- gaseous IrCp(CO)(PMe3), name: carbonyl(cyclopentadienyl)(trimethylphosphine)iridium: r2SCAN-D4//ωB97X-D3(BJ) (remark: not checked against measurements) vertical IE 6.48 eV, adiabatic ionization energy (AIE) 6.27 eV
- tantalum(III) nitride (P6̄2m), Cl interstitial (Clᵢ), other low-energy position, Cl in place of a host N pushed off-site, Cl neighbors Ta ×5 and N ×6, Cl offset 0.16 Å from the nearest regular N lattice site: RPBE on rescaled r2SCAN geometries (remark: not checked against measurements; the small cell strains the interstitial, raising its energy) energy above the r2SCAN ground-state configuration (Cl coordinated by 5 Ta and 3 N, host N displaced from its lattice position, ZPE not included) 0.08 eV